Calculations on the reactant-side complex (gas-phase protolysis, In(NH2)2F + NH3 → In(NH2)3 + HF) (total electron spin 0) with r2SCAN-D4//ωB97X-D3(BJ) (remark: not checked against measurements) yield a relative enthalpy ΔH at 298 K (isolated reactants taken as zero) of -90.9 kJ/mol.